Computed values

Task: estimate the GGA-PBEsol result for Cu3InSe4 [P-4m2, #115].
Answer: density ρ 5.91 g/cm^3 and total density of states (TDOS) at EF 0.49 per eV per atom

Task: estimate the r2SCAN+rVV10 result for NaSbO2 [C2/c, #15].
Answer: density ρ 4.92 g/cm^3, E_hull (compound itself excluded from the hull) 16 meV/atom and E_coh per atom 4.06 eV atom⁻¹

Task: estimate the r²SCAN result for BaMg2Al2 [I4/mmm, #139].
Answer: density ρ 2.89 g/cm^3, E_hull (compound itself excluded from the hull) 26 meV/atom, E_coh per atom 2.69 eV atom⁻¹ and total density of states (TDOS) at EF 0.46 per eV per atom

Task: estimate the r²SCAN result for LiAlSe2 [Pna2_1, #33].
Answer: density ρ 3.42 g/cm^3, E_hull (compound itself excluded from the hull) -101 meV/atom and E_coh per atom 3.82 eV atom⁻¹

Q: What does r²SCAN give for AgLuTe2 [P3m1, #156]?
A: The density ρ is 7.22 g/cm^3, the E_hull (compound itself excluded from the hull) is 25 meV/atom and the E_coh per atom is 3.92 eV atom⁻¹.
In experiments on AgLuTe2 (P3m1), the density is 8.06 g/cm³ (trigonal, CuScS2 type, X-ray).

Task: estimate the r²SCAN result for Cs2S2O6 [P63mc].
Answer: density ρ 3.47 g/cm^3, E_hull (compound itself excluded from the hull) 18 meV/atom and E_coh per atom 4.22 eV atom⁻¹
When Cs2S2O6 (hexagonal K1_2, P6322) is measured, the density is 3.49 g/cm³.

Q: What does GGA-PBEsol give for SrMgPd [P4/nmm, #129]?
A: The density ρ is 4.88 g/cm^3 and the total density of states (TDOS) at EF is 0.39 per eV per atom.

Q: What does r²SCAN give for CsNbO3 [C2/m, #12]?
A: The density ρ is 4.92 g/cm^3 and the E_coh per atom is 5.77 eV atom⁻¹.